First-principles data

r2SCAN+rVV10 predicts that OH on β-Si3N4(0001) (6.0 Si-H/nm², 6.0 NH/nm²) (coverage 0.67 per nm², intact) (remark: at best metastable, as a reacted form is lower in r2SCAN+rVV10; a bond of the surface opens) has a minimum O-Si distance between adsorbate O and surface Si of 1.63 Å, a length of the shortest N-H···O H-bond, measured from the surface H atom to the acceptor of 2.01 Å and a largest change in O–H bond distance upon adsorption of 0.024 Å.